Q: What does HSE06 ΔSCF on r2SCAN geometries give for Pd(Ge) in Ge (at the measured lattice, charge 0, atom: Ge with 1 Pd at 2.38 Å and 3 Ge at 2.40 to 2.46 Å, 2.4 Å from the defect) (remark: such values missed their lab check; the ground state's spin is unsure; one k-point can split like atoms by about 0.3 eV)?
A: The Ge 2p core-level binding energy shift from the defect-free crystal is -0.70 eV.

Q: What does HSE06 ΔSCF give for a Ge atom (bonded to 3 O at 1.86 to 1.92 Å; 0.0 Å from the defect's centre; 3.4 Å into the amorphous GeO2 from the interface) at a Ge dangling bond (backed by three O) (charge -1; 3.4 Å into the amorphous GeO2 from the interface) in a stack of GeO₂-on-germanium system with (001) substrate orientation (remark: atoms' shifts narrowly missed their lab check; one small model of the interface; includes this model's interface dipole)?
A: The binding-energy shift of the Ge 2p photoemission line from its mean position in the defect-free Ge interior is -0.50 eV.